Calculated properties

C15 HfZn$_2$, vanadium on the Hf site, on 1 of 8 sublattice sites | PBEsol | cell parameter a: 7.194 angstrom | average nearest-neighbor distance at the 16-coordinate dopant site: 2.990 angstrom | change in average atomic volume: -1.612 %
CoNi$_2$Al$_3$(010) surface in Cmmm, no. 65, film thickness 6.1 Å | PBE | E$_{vac}$ − E$_F$: 4.86 eV
ordered Mg$_{0.25}$Zn$_{0.75}$O in Amm2, no. 38, neutral O vacancy (VO) (next to 2 Mg and 2 Zn), vs. pure elements, 32 atoms/cell | LDA (remark: doubtful: it includes the strain energy of another functional's geometry) | defect formation energy: 5.47 eV
rock-salt zirconium nitride in Fm$\bar{3}$m, no. 225 | PBE | D(E) averaged from about 0.2 eV below to about 0.2 eV above E$_F$: 0.337 states/eV per atom | mean Fermi speed: 10.10 10⁵ m/s
α-LiErO$_2$(001) surface, film thickness 7.8 Å | PBE | CBM depth below vacuum: 3.63 eV
FeNi$_2$(110) surface in I4/mmm, no. 139, film thickness 8.9 Å | AM05 (remark: doubtful) | near-E$_F$ spin polarization: -69.27 %
Zn2SSe in R3m, neutral Se vacancy, 28-atom cell, from the pure elements | r2SCAN | defect formation energy: 3.53 eV
B2 FeRh in Pm-3m, (110) surface, 8.4 Å film | r2SCAN | magnetization M: 2.17 μB/atom
CuFeOSe in P3m1 | PET-OMat-S (machine-learned potential) (remark: not the ground state; without LO-TO splitting) | ω$_{max}$(Γ): 380 1/cm
K2CaC2O6 in R-3m, Ba substituting for K, 1 in 8 | LDA | substitution energy E$_{sub}$: 0.49 eV
LiMnF$_3$ in R$\bar{3}$, no. 148, Cd on the Li site (CdLi), on 1 of 8 sublattice sites | PBEsol | calculated largest energy gap near the Fermi level: 0.956 eV | calculated energy gap between occupied and unoccupied states: 0.000 eV
Ge$_2$SbInS$_5$ in P3m1, no. 156 | LDA | calculated minimum direct band gap: 0.741 eV
chalcopyrite copper aluminum disulfide, I on the S site (IS), on 1 of 16 sublattice sites | PBE | cell parameter a: 5.393 angstrom | unit-cell parameter c: 10.68 angstrom | average nearest-neighbor distance at the 4-coordinate dopant site: 2.996 angstrom | change in average atomic volume: 3.385 %
ordered InSe$_{0.5}$S$_{0.5}$ in P$\bar{6}$m2, no. 187 | PBE+D3(BJ) | V/N: 27.7 Å³ per atom
ordered InP$_{0.5}$As$_{0.5}$ in Cm, no. 8 | r2SCAN | V/N: 27.1 Å³ per atom
stishovite (silica), (110) facet, film thickness 11.9 Å | PBE+D3 | CBM depth below vacuum: 3.85 eV; vs experiment: SiO2 (amorphous): electron affinity = 0.9 eV (300 K, approximate)